Calculated properties

With r2SCAN ΔSCF on r2SCAN+rVV10 geometries, we obtain for a C atom (in a molecule with no bond to the surface; bonded to O and 2 C; one of 2 alike) of intact adsorbed 2,2,6,6-tetramethyl-3,5-heptanedione (enol) on Si₃N₄(0001) (β phase, NH₂: 6.0 nm⁻², NH: 6.0 nm⁻²) (surface concentration Γ = 0.67 nm⁻²) (remark: not checked against measurements; less sure, as electrons probably drifted into a level that the hole pulls down) a core-level C 1s binding-energy shift (relative to C bonded to O and 2 C in gaseous Hthd, a mean over 2 such atoms) of -0.66 eV and a final-state (screening) part of the C 1s shift (relative to C bonded to O and 2 C in gaseous Hthd, a mean over 2 such atoms) of -0.75 eV.
With HSE06 ΔSCF on r2SCAN+rVV10 geometries, we obtain for a C atom (in C6H16NSi; bonded to H, N and 2 C; one of 2 alike) of reacted SiH3(NiPr2) (split into C6H16NSi (on O) and H (on Hf)) on bare, unpassivated (1̄11) surface of the monoclinic polymorph of HfO₂ (surface concentration Γ = 0.76 nm⁻²) (remark: not checked against measurements; other products may be lower) a core-level C 1s binding-energy shift (relative to C bonded to H, N and 2 C in gaseous SiH3(NiPr2)) of -0.21 eV.
Calculations on a C atom (bonded to O and Co; one of 7 alike) of intact adsorbed Co2(CO)8 on adsorbate-free (111) surface of CoSi₂ with Si/Co/Si as its top three atomic layers (surface concentration Γ = 0.91 nm⁻²) with PBEsol ΔSCF on r2SCAN+rVV10 geometries (remark: not checked against measurements; at best metastable, as a reacted form is lower) yield a core-level C 1s binding-energy shift (relative to C bonded to O and Co in gaseous Co2(CO)8, a mean over 6 such atoms, after adding the adsorbate-free surface's work function) of -1.87 eV.
With HSE06 ΔSCF on r2SCAN+rVV10 geometries, we obtain for a C atom (bonded to H, 2 C and Ru; one of 7 alike) of intact adsorbed Ru(EtCp)2 on bare, unpassivated (1̄11) surface of the monoclinic polymorph of ZrO₂ (surface concentration Γ = 0.75 nm⁻²) (remark: not checked against measurements) a core-level C 1s binding-energy shift (relative to C bonded to H, 2 C and Ru in gaseous Ru(EtCp)2, a mean over 7 such atoms) of 0.18 eV.
Calculations on a C atom (in C2H5Zn; bonded to 2 H, C and Zn) of reacted ZnEt2 (split into C2H5Zn (on O) and C2H5 (on Al)) on bare amorphous Al2O3 (coverage 0.90 per nm²) with HSE06 ΔSCF on r2SCAN+rVV10 geometries (remark: not checked against measurements; one small patch, and a learned potential made the glass; other products may be lower) yield a core-level C 1s binding-energy shift (relative to C bonded to 2 H, C and Zn in gaseous ZnEt2) of -0.13 eV.
With PBEsol ΔSCF on r2SCAN+rVV10 geometries, we obtain for a C atom (bonded to 3 H and N; one of 4 alike) of intact adsorbed Hf(NEtMe)4 on bare AlN(10-10) (coverage 0.59 per nm²) (remark: not checked against measurements; partly dissociated, with a bond stretched by over 18%; at best metastable, as a reacted form is lower) a core-level C 1s binding-energy shift (relative to C bonded to 3 H and N in gaseous Hf(NEtMe)4, a mean over 4 such atoms) of -0.50 eV.
Calculations on a C atom (in a molecule with no bond to the surface; bonded to 2 O and C) of intact adsorbed EtCOOH on Si(100)-(2×1), with one OH and one H on each dimer, and every OH on the same side of the row (coverage 0.85 per nm²) with r2SCAN ΔSCF on r2SCAN+rVV10 geometries (remark: not checked against measurements; the surface is metastable, as it has a lower form; at best metastable, as a reacted form is lower; less sure, as electrons probably drifted into a level that the hole pulls down) yield a core-level C 1s binding-energy shift (relative to C bonded to 2 O and C in gaseous EtCOOH) of -1.44 eV and a final-state (screening) part of the C 1s shift (relative to C bonded to 2 O and C in gaseous EtCOOH) of -1.73 eV.
With PBEsol ΔSCF on r2SCAN+rVV10 geometries, we obtain for a C atom (in C4F4; bonded to C, and to 3 Al of the surface) of reacted hexafluorobutadiene (split into 2 × F (on Al) and C4F4 (on Al)) on adsorbate-free Al(111) (surface concentration Γ = 0.91 nm⁻²) (remark: not checked against measurements; other products may be lower) a core-level C 1s binding-energy shift (relative to C bonded to 2 F and C in gaseous C4F6, after adding the adsorbate-free surface's work function) of -9.17 eV.